Computed values

Crystal  Space group  Case  Method  Volume [Å³ per atom]
antifluorite magnesium methanide  -  -  DFT (r2SCAN)  13.3
Ta2HfB7  P2/m, No. 10  -  DFT (r2SCAN)  9.6
Rb4MoO6  P1, No. 1  -  r2SCAN+rVV10  22.2
LaGaGe  I41md  -  DFT (r2SCAN)  23.4
Al2ZnSb2Te  Imm2, No. 44  -  HSEsol  28.5
K2MgCrF6  Cmmm  -  r2SCAN+U  13.6
HfZrNi  P4/mbm  -  DFT (PBE)  18.2
FeLi2N2  Ibam, No. 72  no spin  r2SCAN+rVV10  9.5